First-principles data

1. Nb-Cr-Pt compound Nb2CrPt9 [P4/mmm], neutral V_Pt center (site 3 of 4), 24-atom host supercell: r²SCAN average outward breathing displacement of the defect's nearest neighbours -0.039 angstrom, max. displacement of host atoms 0.070 angstrom
2. MnAu5Cu2 [Pbam], neutral Cu-on-Au antisite (site 3 of 3), 32-atom cell: r²SCAN average outward breathing displacement of the defect's nearest neighbours -0.058 angstrom, max. displacement of host atoms 0.123 angstrom
3. Ti3WSi8 [C222], neutral Si vacancy (next to 9 Si, 4 Ti and 1 W), 24-atom cell: r²SCAN average outward breathing displacement of the defect's nearest neighbours -0.036 angstrom, max. displacement of host atoms 0.160 angstrom
4. RuMn3S6 (ruthenium manganese sulfide) [R-3], neutral V_Mn center (site 2 of 2), 30-atom host supercell: GGA-PBEsol (remark: not the ground state) average outward breathing displacement of the defect's nearest neighbours -0.014 angstrom, max. displacement of host atoms 0.207 angstrom
5. ScAgTe2 [R3m], neutral Ag vacancy, 28-atom cell: r²SCAN average outward breathing displacement of the defect's nearest neighbours -0.032 angstrom, max. displacement of host atoms 0.081 angstrom
6. Ti3MnPt12 [P4/mmm], neutral Ti vacancy (site 1 of 2), 32-atom cell: GGA-PBEsol average outward breathing displacement of the defect's nearest neighbours -0.013 angstrom, max. displacement of host atoms 0.161 angstrom
7. V-Mn-In compound V6MnIn [Pm-3], neutral vanadium antisite on the Mn site, 32-atom host supercell: r²SCAN average outward breathing displacement of the defect's nearest neighbours 0.039 angstrom, max. displacement of host atoms 0.040 angstrom
8. Sr-Mg-Zn compound SrMg4Zn [Pmma], neutral V_Sr center, 48-atom host supercell: r²SCAN average outward breathing displacement of the defect's nearest neighbours -0.059 angstrom, max. displacement of host atoms 0.116 angstrom
9. Pt-Au-Ga compound Pt6AuGa [P4/mmm], neutral V_Pt center (next to 4 Au and 8 Pt), 32-atom host supercell: r²SCAN average outward breathing displacement of the defect's nearest neighbours -0.049 angstrom, max. displacement of host atoms 0.147 angstrom
10. MgCuAs (magnesium copper arsenide) [Pnma], neutral V_Mg center (8-fold site), 48-atom host supercell: r²SCAN average outward breathing displacement of the defect's nearest neighbours -0.028 angstrom, max. displacement of host atoms 0.138 angstrom
11. Y-Sc-Zn compound YSc3Zn8 [P3m1], neutral V_Sc center (next to 1 Sc, 3 Y and 12 Zn), 36-atom host supercell: r²SCAN average outward breathing displacement of the defect's nearest neighbours -0.002 angstrom, max. displacement of host atoms 0.451 angstrom
12. ZrPd2Si2 [Cmc21], neutral Pd-on-Si antisite (5-fold site), 30-atom cell: r²SCAN average outward breathing displacement of the defect's nearest neighbours 0.128 angstrom, max. displacement of host atoms 0.332 angstrom
13. Hf-Pt-Bi compound Hf2Pt9Bi [P4/mmm], neutral Pt_Hf center, 24-atom host supercell: r²SCAN average outward breathing displacement of the defect's nearest neighbours 0.008 angstrom, max. displacement of host atoms 0.224 angstrom
14. Au7In6Sb2 (gold indium antimonide) [P-3m1], neutral V_Au center (site 2 of 4), 45-atom host supercell: r²SCAN average outward breathing displacement of the defect's nearest neighbours -0.213 angstrom, max. displacement of host atoms 0.275 angstrom
15. MoNi2Si2 [P4/mbm], neutral Si-on-Mo antisite, 30-atom cell: r²SCAN average outward breathing displacement of the defect's nearest neighbours -0.007 angstrom, max. displacement of host atoms 0.060 angstrom
16. TiSn3S5Se3 [P1], neutral Se vacancy (site 2 of 3), 24-atom cell: r2SCAN+D3(BJ) average outward breathing displacement of the defect's nearest neighbours 0.014 angstrom, max. displacement of host atoms 0.501 angstrom